{"compound": "ordered Ca0.25Sr0.75S", "space_group": "No. 123", "system": "biaxially strained by +1.5% in the (100) plane", "method": "CHGNet 0.3.0 (machine-learned potential)", "strain energy [meV per atom]": 2.320, "mean in-plane normal stress in the tension-positive convention [GPa]": 0.891}
{"compound": "RhSn2", "space_group": "No. 225", "method": "RPA@r2SCAN", "formation enthalpy [eV per atom]": -0.45}
{"compound": "La4Al4SeS", "space_group": "C2/m", "method": "r2SCAN", "calculated E_gap [eV]": 0.00}
{"compound": "CdI2-type NiO2", "method": "LDA", "remark": "doubtful: it relaxed to a cell whose proportions differ from the given one's by over 8%; without LO-TO splitting", "maximum zone-center phonon frequency (no LO-TO splitting) [cm⁻¹]": 659}
{"compound": "double perovskite Ba2YSbO6", "method": "PBEsol", "K_0 [GPa]": 143}
{"compound": "SnB2TiS6", "space_group": "No. 148", "system": "biaxially strained by +1% in the (0001) plane", "method": "PBEsol", "calculated direct gap E_g,dir [eV]": 0.306}
{"compound": "CsIBr2", "space_group": "No. 166", "method": "SCAN", "formation enthalpy [eV per atom]": -1.30}
{"compound": "Y2ScNa3O6", "space_group": "No. 12", "system": "lattice parameters set to Y2ScCu3O6 values", "method": "r2SCAN", "minimum optical phonon frequency ω_min at the Γ point (imaginary modes negative) [cm⁻¹]": -201.9, "mean high-frequency relative permittivity": 3.521, "static refractive index n(0) averaged over directions": 1.876}